compound; space group; system; method; result
Sc-Os compound ScOs2; Fd-3m; -; r²SCAN+rVV10; "shear modulus G 44 GPa; modulus of elasticity 124 GPa"
Ti4CN3; R-3m; (01-18) face; the study of adsorption in HSE06+D4 (starting from r²SCAN's structures); energy change on chlorine adsorption using the HSE06 hybrid functional with Grimme's D4 dispersion -1.71 eV
lanthanum telluride (La2Te5); Cmcm; -; r²SCAN+rVV10; K_0 47 GPa
ordered Hf0.25Zr0.75; P63/mmc; (21-31) face; r2SCAN meta-GGA; surface energy per unit area 1.93 J/m2